Ag4Ca2Ba [Immm] by r²SCAN -> density of electronic states at ε_F 0.43 per eV per atom
Ru3NiTi4 [Pmmm] by r²SCAN -> mean Bader atomic volume of titanium 9.4 Å^3, mean Bader atomic volume of nickel 16.1 Å^3, mean Bader atomic volume of ruthenium 20.0 Å^3
Ru2TaMg [P4/mmm] by r²SCAN -> absorption cross section per unit volume of a small sphere in water from 400 to 700 nm 9.1 μm²/μm³, absorption cross section per unit volume of a small sphere in water from 700 to 1350 nm 7.9 μm²/μm³
C10H8Br2N2Pb [C2/c] by r2SCAN+rVV10 -> Pb 6p orbital occupancy per atom 1.2, Pb 6p-band center vs. VBM (occupied states) -2.37 eV, C 2p orbital occupancy per atom 2.8, C 2p-band center vs. VBM (occupied states) -5.34 eV, Br 4p orbital occupancy per atom 5.5, Br 4p-band center vs. VBM (occupied states) -1.29 eV
NbPaK2O6 [P4mm] by r²SCAN -> K 3p orbital occupancy per atom 6.0, K 3p-band center vs. VBM (occupied states) -11.69 eV, Pa 6d orbital occupancy per atom 1.7, Pa 6d-band center vs. VBM (occupied states) -2.91 eV, Pa 5f orbital occupancy per atom 1.5, Pa 5f-band center vs. VBM (occupied states) -1.76 eV
IrGdBa3O6 [R-3c] by HSE06 -> calculated E_g (direct) 3.31 eV, calculated band gap with SOC 3.11 eV
ordered Ge0.4375Si0.5625 [P1] by r²SCAN -> hole effective mass at 14 degrees from the crystallographic a direction 0.22 m_e, m_h at 15° to the (001) plane normal 0.31 m_e, effective mass of holes at 6° to the ac-plane normal 0.39 m_e
MoCs3Br7 [Cm] by r2SCAN+U+rVV10 -> calculated E_g 0.62 eV
Pt4Y3Ge2 [C2/m] by r²SCAN -> width of the energy range where the principal components of Re ε differ in sign 0.00 eV, average interband contribution to Im(ε) in the 800–2500 nm range 39
Zr9Mo4Si [P63/mmc] by r²SCAN -> Zr 4d orbital occupancy per atom 3.0, mean energy of the filled zirconium 4d states measured from the Fermi level -1.59 eV, Mo 4d orbital occupancy per atom 5.3, mean energy of the filled molybdenum 4d states measured from the Fermi level -2.02 eV, Si 3p orbital occupancy per atom 3.2, mean energy of the filled silicon 3p states measured from the Fermi level -2.81 eV
InY3Te2 [Immm] by r2SCAN+rVV10 -> stiffness coefficient c44 24.8 GPa, stiffness coefficient c55 67.5 GPa, stiffness coefficient c66 20.8 GPa
CaCrF5 [Immm] by r2SCAN+U -> electron DOS mass m_de 5.6 m_e, electron effective density of states (Nc) at room temperature 3.4e+20 cm⁻³, E(next same-spin CB) − E(lowest CB) 0.65 eV, hole eff. mass 40 m_e, DOS effective mass m*_DOS (holes) 21 m_e, effective valence band density of states (300 K) 2.4e+21 cm⁻³
Tl2PdSr [Cmcm] by r²SCAN (remark: metallic, and in good metals electrons carry most of the heat) -> Pugh ratio (K/G) 4.12, speed of sound (longitudinal) 2.49 km/s, speed of sound (transverse waves) 1.07 km/s, Debye-averaged speed of sound 1.21 km/s, T_Debye 121 K, κ_ph,min 0.29 W m⁻¹ K⁻¹
Tc3W2Sc [P4/mmm] by r²SCAN -> unscreened plasma frequency 3.80 eV, RMS Fermi velocity 5.33 ×10⁵ m/s, ρλ 20.0 ×10⁻¹⁶ Ω m², smallest principal plasma frequency 3.07 eV, Drude plasma energy (maximum over directions) 4.11 eV, resistivity–mean free path product along the best axis 17.5 ×10⁻¹⁶ Ω m²
La4GeTe3 [I4/mmm] by r2SCAN+rVV10 -> electric field gradient V_zz at Ge -4.31 ×10²¹ V/m², EFG asymmetry parameter η at the Ge site 0.00, abs(C_Q) for Ge 20.4 MHz, highest nuclear quadrupole resonance frequency of germanium 3.41 MHz
C12H12GdNaO12 [C2221] by r2SCAN+rVV10 -> net magnetic moment μ 0.18 μB per atom